DFT results

Q: What does DFT (PBE) give for a TlCsClI(110) slab (space group P4mm, #99) (slab thickness = 14.1 Å)?
A: The surface energy is 0.07 J/m2.

Task: estimate the DFT (PBE) result for a Zn$_{3}$Si$_{2}$GeN$_{6}$(10$\bar{1}$0) slab (space group P31m, #157) (slab thickness = 4.7 Å).
Answer: surface energy 1.30 J/m2